{"compound": "nitrogen", "space_group": "C2/c", "system": "under an applied pressure of 6 GPa", "method": "HSE06+D3(BJ)", "softest optical mode frequency at q = 0 (negative if unstable) [cm^-1]": 107.2}